| crystal | symmetry | theory | result |
|---|---|---|---|
| KScO2 | R-3m | r2SCAN | n(K 3p) per atom summed over filled states 6.0; occupied K 3p band centre relative to the VBM -12.38 eV; n(Sc 3d) per atom summed over filled states 1.2; occupied Sc 3d band centre relative to the VBM -1.88 eV; n(O 2p) per atom summed over filled states 5.1; occupied O 2p band centre relative to the VBM -1.41 eV |
| monoclinic barium titanium trisulfide (BaTiS3) | P2_1/m, #11 | r2SCAN+rVV10 | conduction-band effective mass along b 0.35 m₀; me* along [10−1] 5.6 m₀; effective electron mass at 2° to the [101] direction 8.0 m₀ |
| tetragonal ordered SrZn2Sn1.5Ge0.5 | P-4m2, #115 | r2SCAN | Ge NQCC (absolute value) 60.1 MHz; highest-frequency Ge NQR line 10.0 MHz |
| hexagonal ordered Hf0.5Zr0.5Ni2Al | P-6m2, #187 | r2SCAN | average Hf Bader charge 1.67 e; average Zr Bader charge 1.64 e; average Ni Bader charge -1.63 e; average Al Bader charge 1.62 e |
| triclinic HgIn2Se3S | P1, #1 | r2SCAN | r2SCAN band gap before spin-orbit correction 1.14 eV |
| tetragonal Y2Ni3RuAs4 | P-4m2, #115 | r2SCAN | plasma energy 3.09 eV; root-mean-square Fermi velocity 5.04 ×10⁵ m/s; figure of merit ρ0λ 28.7 ×10⁻¹⁶ Ω m²; plasma frequency along the direction where it is lowest 2.79 eV; largest principal value of ωp 3.23 eV; ρ0λ along the best axis 25.5 ×10⁻¹⁶ Ω m² |
| hexagonal FrAmO2 | P6_3/mmc, #194 | r2SCAN | calculated E_CBM − E_VBM in the gapped spin channel 3.74 eV |
| monoclinic KNbOCl4 | C2, #5 | r2SCAN+rVV10 | enthalpy of formation -2.11 eV per atom |
| NaPr(SeO4)2 | P-1 | r2SCAN | average Na Bader charge 0.92 e; average Pr Bader charge 2.37 e; average Se Bader charge 2.98 e; average O Bader charge -1.16 e |
| Hf4Fe2Sn5 | P2/m | r2SCAN | DOS at EF with SOC 0.41 per eV per atom |
| tetragonal ordered Ba0.5Sr0.5FeO3 | P4/mmm, #123 | r2SCAN+U | ε′(633 nm) 3.7; imaginary part of the dielectric constant at a wavelength of 633 nm 5.3 |
| monoclinic Cs2BaPb2Se4 | C2/m, #12 | r2SCAN+rVV10 shifted to the HSE06 gap | index of refraction at 589 nm for light polarized 52° from the c-axis 2.69; 589 nm refractive index along an indicatrix axis inclined at 24° to a 2.75; index of refraction along b at a wavelength of 589 nm 3.07 |